Simulation summary

amorphous InGaZnO4 (cooled at 3 K/ps), Zn atom (bonded to 4 O; 3.48 Å from the defect) at interstitial H (charge -1; as a hydroxyl; nearest metals Zn at 2.3 Å, Ga at 2.3 Å, In at 2.5 Å, Ga at 2.8 Å and In at 2.8 Å) by r²SCAN (remark: not checked against measurements; a learned potential made the glass; it may ionize in a larger cell; metals trap two of the electrons, and in HSE06 such forms are almost never as stable as charge +1; without the cell's charged background, about 0.2 eV higher per unit of positive charge; with the core hole its sign may differ) => initial-state Zn 1s binding-energy shift (relative to its element's mean in the defect-free film) -0.33 eV, initial-state Zn 1s binding-energy shift (relative to the same atom without the defect) -0.09 eV